{"formula": "MgCoTe2", "sg": "I-42d", "xc": "r²SCAN+rVV10", "altermagnetic (AM) stabilisation energy ΔE = min(E_non-AM) − min(E_AM) [meV per magnetic atom]": 16.5}
{"formula": "Tl4Cu2Fe4O9", "sg": "C2", "xc": "r²SCAN", "altermagnetic (AM) stabilisation energy ΔE = min(E_non-AM) − min(E_AM) [meV per magnetic atom]": 1.1, "average AM spin splitting [eV]": 0.012, "max. AM spin splitting [eV]": 0.10}
{"formula": "NiFe3O5F", "sg": "P21", "xc": "r²SCAN+U", "altermagnetic (AM) stabilisation energy ΔE = min(E_non-AM) − min(E_AM) [meV per magnetic atom]": 18.7, "average AM spin splitting [eV]": 0.035, "max. AM spin splitting [eV]": 0.17}
{"formula": "FeBr2", "sg": "Pnma", "xc": "r²SCAN+U+rVV10", "altermagnetic (AM) stabilisation energy ΔE = min(E_non-AM) − min(E_AM) [meV per magnetic atom]": 2.2}
{"formula": "Y2Cu2O5", "sg": "I41/amd", "xc": "r²SCAN", "altermagnetic (AM) stabilisation energy ΔE = min(E_non-AM) − min(E_AM) [meV per magnetic atom]": 11.6, "average AM spin splitting [eV]": 0.033, "max. AM spin splitting [eV]": 0.15}
{"formula": "RbMn2PTe", "sg": "I4mm", "xc": "PBEsol", "altermagnetic (AM) stabilisation energy ΔE = min(E_non-AM) − min(E_AM) [meV per magnetic atom]": 6.2, "average AM spin splitting [eV]": 0.285, "max. AM spin splitting [eV]": 0.80}